Simulation summary

Q: What does r2SCAN give for an O atom (bonded to 1 In, 1 Ga and 1 Zn; 2.86 Å from the defect) at interstitial H (charge -1; as a hydroxyl; nearest metals Ga at 2.4 Å, Ga at 2.5 Å, Zn at 2.5 Å, Ga at 2.8 Å and In at 2.8 Å) in a-InGaZnO4 obtained at a quenching rate of 3 K ps⁻¹ (remark: not checked against measurements; a learned potential made the glass; the structure isn't a minimum in HSE06; metals trap two of the electrons, and in HSE06 such forms are almost never as stable as charge +1; includes a lasting rearrangement of the glass; without the cell's charged background, about 0.2 eV higher per unit of positive charge; with the core hole its sign may differ)?
A: The O 1s binding energy shift in the initial-state approximation, relative to the O mean in the pristine film is -0.21 eV and the O 1s binding energy shift without final-state effects, relative to the same atom in the absence of the defect is -0.35 eV.